Computed values

At the WC level, CaCu2Si (space group P63/mmc) (remark: doubtful: it includes the strain energy of another functional's geometry) shows an enthalpy of formation of -0.32 eV/atom.
At the HSE06 level, RbYIn2I6 (space group R3, no. 146) shows an enthalpy of formation of -1.26 eV/atom.
At the PBEsol level, Mg2Cd2S3Te (space group P3m1, no. 156) shows an enthalpy of formation of -0.90 eV/atom.
According to r2SCAN+D3(BJ), Ta4Te5S3 (space group Pm, no. 6) (remark: doubtful: it includes the strain energy of another functional's geometry) has an enthalpy of formation of -0.71 eV/atom.
At the LDA level, B5N4P (space group I-4, no. 82) (remark: doubtful: it includes the strain energy of another functional's geometry) shows an enthalpy of formation of -1.01 eV/atom.
According to PBEsol, HMgOF (space group Pmn2_1, no. 31) has an enthalpy of formation of -2.49 eV/atom.
At the r2SCAN level, Nb2GeO6 (space group Cc, no. 9) shows an enthalpy of formation of -2.53 eV/atom.
At the r2SCAN level, TaMoB (space group Cmcm, no. 63) shows an enthalpy of formation of -0.60 eV/atom.
According to r2SCAN-L, Pt2Pd12CdAg (space group I4/mmm, no. 139) (remark: doubtful: it includes the strain energy of another functional's geometry) has an enthalpy of formation of -0.08 eV/atom.
At the MS-B86bl level, Pb3Sn3S4TeSe (space group Cm) (remark: doubtful: it includes the strain energy of another functional's geometry) shows an enthalpy of formation of -0.34 eV/atom.
According to LDA, SnGe2Si2C (space group Cm) (remark: doubtful: it includes the strain energy of another functional's geometry) has an enthalpy of formation of 0.35 eV/atom.
At the LDA level, CaFeNiSi2 (space group I-4m2, no. 119) (remark: doubtful: it includes the strain energy of another functional's geometry) shows an enthalpy of formation of -0.68 eV/atom.
At the MACE-MPA-0 (machine-learned potential) level, Au2Cu3AgIn8 (space group P1, no. 1) shows an enthalpy of formation of -0.08 eV/atom.
According to r2SCAN, Ag4AuSnBiSb (space group I2_12_12_1, no. 24) has an enthalpy of formation of 0.12 eV/atom.
According to HSE06, Ca5Ag (space group P4/mmm, no. 123) (remark: doubtful: it includes the strain energy of another functional's geometry) has an enthalpy of formation of -0.08 eV/atom.
According to PET-MAD-S 1.6 (machine-learned potential), Ti3Nb3C2As2 (space group Cm, no. 8) has an enthalpy of formation of -0.88 eV/atom.